First-principles data

Q: What does ωB97X-D3(BJ) give for the gas-phase reaction Al(CH3CH(CH3)O)(CH3)2 + Si(O)(OSiH3)3 → Al(CH3CH(CH2)O)(CH3)2 + Si(OH)(OSiH3)3 (second reactant: a molecular model of a non-bridging oxygen, which is an Si-O radical; surface modeled: silica)?
A: The Al Hirshfeld charge (first product) is 0.60 e, the new O–H bond length in the second product is 0.96 angstrom, the MBO of the newly formed O–H bond in product 2 is 0.93 and the q_Hirshfeld(O) at the reaction site in the second product is -0.31 e.

Q: What does ωB97X-D3(BJ) give for the abstraction Al(CH3)2Cl(g) + SiCl3(g) → Al(CH3)2(g) + SiCl4(g)?
A: The Al Hirshfeld charge (first product) is 0.37 e, the new Si–Cl bond length in the second product is 2.02 angstrom, the MBO of the newly formed Si–Cl bond in product 2 is 1.25 and the Si Hirshfeld charge (product 2) is 0.34 e.

Task: estimate the ωB97X-D3(BJ) result for the abstraction Al(C2H5)3(g) + CH3(g) → Al(CH3CH)(C2H5)2(g) + CH4(g).
Answer: Al Hirshfeld charge (first product) 0.53 e, new C–H bond length in the second product 1.10 angstrom, MBO of the newly formed C–H bond in product 2 1.00 and C Hirshfeld charge (product 2) -0.17 e

Task: estimate the ωB97X-D3(BJ) result for the abstraction AlH(CH3)2(g) + CH3(g) → Al(CH3)2(g) + CH4(g).
Answer: Al Hirshfeld charge (first product) 0.37 e, new C–H bond length in the second product 1.10 angstrom, MBO of the newly formed C–H bond in product 2 1.00 and C Hirshfeld charge (product 2) -0.17 e

Q: What does ωB97X-D3(BJ) give for the abstraction AlH(CH3)2(g) + OH(g) → AlH(CH2)(CH3)(g) + H2O(g)?
A: The Al Hirshfeld charge (first product) is 0.52 e, the new O–H bond length in the second product is 0.96 angstrom, the MBO of the newly formed O–H bond in product 2 is 1.00 and the O Hirshfeld charge (product 2) is -0.33 e.

Q: What does ωB97X-D3(BJ) give for the abstraction AlH(CH3)2(g) + OH(g) → Al(CH3)2(g) + H2O(g)?
A: The Al Hirshfeld charge (first product) is 0.37 e, the new O–H bond length in the second product is 0.96 angstrom, the MBO of the newly formed O–H bond in product 2 is 1.00 and the O Hirshfeld charge (product 2) is -0.33 e.